Simulation summary

tetragonal SrCaCuO2I2 (space group I4mm, no. 107); r2SCAN+U+rVV10; mean atomic volume: 22.1 Å^3/atom
monoclinic Tm2Ru2Sn (space group C2/c, no. 15); DFT (r2SCAN); mean atomic volume: 20.7 Å^3/atom
trigonal La4Be61Si6 (space group P321, no. 150); DFT (r2SCAN); mean atomic volume: 10.2 Å^3/atom
Mn4BSb2 (space group I4/mcm); DFT (r2SCAN); mean atomic volume: 15.7 Å^3/atom